Calculated properties

Q: What does SevenNet-l3i5 (machine-learned potential) give for CdHgZn₃S₅ (space group No. 6)?
A: The alloy formation enthalpy from the R3m parent compounds Hg₂Zn₃S₅ and Cd₂Zn₃S₅ is 0.845 meV atom⁻¹.